Calculated properties

Crystal & System & Theory & Remark & Result \\
\hline
clean (0001) surface of ruthenium & bis(ethylcyclopentadienyl)ruthenium adsorbed on a full inhibitor layer of HCOOH (bound by HCOOH → CHO2* + ½ H2; 7.6 per nm²), in-plane cell area 1.57 nm² & transition-state theory on optB88-vdW//r²SCAN+rVV10 & not checked against measurements; with estimated vibrations & Arrhenius activation energy of molecular desorption (250 °C) 0.93 eV; log10 of the rate constant of molecular desorption in s⁻¹ (150 °C) 7.1; log10 of the rate constant of molecular desorption in s⁻¹ (250 °C) 9.3; log10 of the rate constant of molecular desorption in s⁻¹ (350 °C) 10.7 \\
amorphous HfO$_{2}$ surface with an OH density of 6.7 nm⁻² & tetrakis(dimethylamido)hafnium adsorbed on a full inhibitor layer of (dimethylamino)trimethylsilane (bound by SiMe3(NMe2) + H* → SiC3H9* + C2H7N; 2.5 per nm²), in-plane cell area 1.19 nm² & transition-state theory on optB88-vdW//r²SCAN+rVV10 & not checked against measurements; one patch of a glass that a learned potential made; with estimated vibrations & Arrhenius activation energy of molecular desorption (250 °C) 1.10 eV; log10 of the rate constant of molecular desorption in s⁻¹ (150 °C) 5.9; log10 of the rate constant of molecular desorption in s⁻¹ (250 °C) 8.5; log10 of the rate constant of molecular desorption in s⁻¹ (350 °C) 10.1 \\
methyl-functionalized amorphous SiO$_{2}$ (model of SiOCH) with 2.8 Si-CH$_{3}$/nm² and 1.4 OH/nm² & iodoethane adsorbed, in-plane cell area 1.45 nm² & transition-state theory on HSE06-D3(BJ)//r²SCAN+rVV10 & not checked against measurements; one patch of a glass that a learned potential made; the slab may have a lower form & Arrhenius activation energy of molecular desorption (250 °C) 0.58 eV; log10 of the rate constant of molecular desorption in s⁻¹ (150 °C) 9.6; log10 of the rate constant of molecular desorption in s⁻¹ (250 °C) 10.9; log10 of the rate constant of molecular desorption in s⁻¹ (350 °C) 11.8; log10 of the rate constant of molecular desorption in s⁻¹ (450 °C) 12.4 \\
clean (110) surface of tungsten & tetrakis(dimethylamido)hafnium adsorbed on a full inhibitor layer of trichloro(propyl)silane (bound by Si(nPr)Cl3 → SiC3H7* + 3 Cl*; 1.3 per nm²), less one molecule per cell,, in-plane cell area 1.48 nm² & transition-state theory on r²SCAN+rVV10 & not checked against measurements; the inhibitors move aside, over an unknown barrier; with estimated vibrations & Arrhenius activation energy of molecular desorption (250 °C) 3.93 eV; log10 of the prefactor of molecular desorption in s⁻¹ (250 °C) 23.7; log10 of the rate constant of molecular desorption in s⁻¹ (150 °C) -23.1; log10 of the rate constant of molecular desorption in s⁻¹ (250 °C) -14.2; log10 of the rate constant of molecular desorption in s⁻¹ (350 °C) -8.1 \\
hydroxylated monoclinic ZrO2(-111), with 4.5 bridging OH per nm² & MoO2Cl2 adsorbed on a full inhibitor layer of (dimethylamino)trimethylsilane (bound by SiMe3(NMe2) + H* → SiC3H9* + C2H7N; 3.0 per nm²), less one molecule per cell,, 1.33 nm² cell & transition-state theory on r²SCAN+rVV10 & not checked against measurements; with estimated vibrations & Arrhenius activation energy of molecular desorption (400 °C) 1.87 eV; log10 of the prefactor of molecular desorption in s⁻¹ (400 °C) 18.7; log10 of the rate constant of molecular desorption in s⁻¹ (250 °C) 0.6; log10 of the rate constant of molecular desorption in s⁻¹ (400 °C) 4.6; log10 of the rate constant of molecular desorption in s⁻¹ (550 °C) 7.2 \\
amorphous Al$_{2}$O$_{3}$ surface with an OH density of 7.2 nm⁻² & bis(ethylbenzene)molybdenum adsorbed on a full inhibitor layer of acetylacetone (enol) (bound by Hacac + OH* → C5H7O2* + H2O; 3.6 per nm²), in-plane cell area 1.11 nm² & transition-state theory on optB88-vdW//r²SCAN+rVV10 & not checked against measurements; crowded by its periodic images; one patch of a glass that a learned potential made; the slab has a lower form; with estimated vibrations & Arrhenius activation energy of molecular desorption (250 °C) 1.03 eV; log10 of the rate constant of molecular desorption in s⁻¹ (150 °C) 6.2; log10 of the rate constant of molecular desorption in s⁻¹ (250 °C) 8.5; log10 of the rate constant of molecular desorption in s⁻¹ (350 °C) 10.1 \\
a-Si$_{3}$N$_{4}$ with 4.3 NH$_{2}$/nm² and 4.3 NH/nm² & Ge2H6 adsorbed, in-plane cell area 1.16 nm² & transition-state theory on ωB97M-V//r²SCAN+rVV10 & not checked against measurements; one patch of a glass that a learned potential made; the slab has a lower form & Arrhenius activation energy of molecular desorption (250 °C) 0.46 eV; log10 of the rate constant of molecular desorption in s⁻¹ (150 °C) 10.5; log10 of the rate constant of molecular desorption in s⁻¹ (250 °C) 11.6; log10 of the rate constant of molecular desorption in s⁻¹ (350 °C) 12.3; log10 of the rate constant of molecular desorption in s⁻¹ (450 °C) 12.8 \\
clean (110) surface of molybdenum & MoO2Cl2 adsorbed, in-plane cell area 1.12 nm² & transition-state theory on r²SCAN+rVV10 & a structure isn't fully relaxed; the adsorbed molecule has a nearly broken bond & Arrhenius activation energy of molecular desorption (250 °C) 4.99 eV; log10 of the prefactor of molecular desorption in s⁻¹ (250 °C) 17.9; log10 of the rate constant of molecular desorption in s⁻¹ (150 °C) -41.5; log10 of the rate constant of molecular desorption in s⁻¹ (250 °C) -30.1; log10 of the rate constant of molecular desorption in s⁻¹ (350 °C) -22.4; log10 of the rate constant of molecular desorption in s⁻¹ (450 °C) -16.9 \\
bare (100) face of TiN & bis(ethylcyclopentadienyl)ruthenium adsorbed on a full inhibitor layer of butanal (bound by butanal → C4H7O* + ½ H2; 5.6 per nm²), in-plane cell area 1.78 nm² & transition-state theory on optB88-vdW//r²SCAN+rVV10 & not checked against measurements; with estimated vibrations & Arrhenius activation energy of molecular desorption (250 °C) 0.95 eV; log10 of the rate constant of molecular desorption in s⁻¹ (150 °C) 6.9; log10 of the rate constant of molecular desorption in s⁻¹ (250 °C) 9.1; log10 of the rate constant of molecular desorption in s⁻¹ (350 °C) 10.6 \\
a-MoO$_{3}$ surface (4.1 OH nm⁻²) representing the native oxide of molybdenum & tetrakis(dimethylamido)hafnium adsorbed on a full inhibitor layer of aniline (bound by aniline + OH* → C6H6N* + H2O; 2.7 per nm²), in-plane cell area 1.46 nm² & transition-state theory on r²SCAN+rVV10 & not checked against measurements; one patch of a glass that a learned potential made; with estimated vibrations & Arrhenius activation energy of molecular desorption (250 °C) 1.80 eV; log10 of the prefactor of molecular desorption in s⁻¹ (250 °C) 20.4; log10 of the rate constant of molecular desorption in s⁻¹ (150 °C) -1.0; log10 of the rate constant of molecular desorption in s⁻¹ (250 °C) 3.1; log10 of the rate constant of molecular desorption in s⁻¹ (350 °C) 5.9 \\
bare Cu(111) & MoCl5 adsorbed on a full inhibitor layer of acetylacetone (enol) (bound by Hacac → C5H7O2* + ½ H2; 2.7 per nm²), less one molecule per cell,, 1.48 nm² cell & transition-state theory on r²SCAN+rVV10 & not checked against measurements; with estimated vibrations & Arrhenius activation energy of molecular desorption (400 °C) 4.23 eV; log10 of the prefactor of molecular desorption in s⁻¹ (400 °C) 17.7; log10 of the rate constant of molecular desorption in s⁻¹ (250 °C) -23.0; log10 of the rate constant of molecular desorption in s⁻¹ (400 °C) -13.9; log10 of the rate constant of molecular desorption in s⁻¹ (550 °C) -8.2 \\
amorphous TiO2 with 4.1 OH per nm² & TiCl4 adsorbed on a full inhibitor layer of butanethiol (bound by BuSH + OH* → C4H9S* + H2O; 2.7 per nm²), less one molecule per cell,, 1.46 nm² cell & transition-state theory on optB88-vdW//r²SCAN+rVV10 & not checked against measurements; one patch of a glass that a learned potential made; with estimated vibrations & Arrhenius activation energy of molecular desorption (250 °C) 1.45 eV; log10 of the rate constant of molecular desorption in s⁻¹ (150 °C) -0.2; log10 of the rate constant of molecular desorption in s⁻¹ (250 °C) 3.1; log10 of the rate constant of molecular desorption in s⁻¹ (350 °C) 5.4 \\
amorphous Si$_{2}$N$_{2}$O (1.7 NH$_{2}$/nm², 3.4 OH/nm², 3.4 NH/nm²) & SnCl4 adsorbed, in-plane cell area 1.18 nm² & transition-state theory on HSE06-D3(BJ)//r²SCAN+rVV10 & not checked against measurements; one patch of a glass that a learned potential made; the slab has a lower form & Arrhenius activation energy of molecular desorption (250 °C) 1.23 eV; log10 of the rate constant of molecular desorption in s⁻¹ (150 °C) 3.6; log10 of the rate constant of molecular desorption in s⁻¹ (250 °C) 6.5; log10 of the rate constant of molecular desorption in s⁻¹ (350 °C) 8.4; log10 of the rate constant of molecular desorption in s⁻¹ (450 °C) 9.7 \\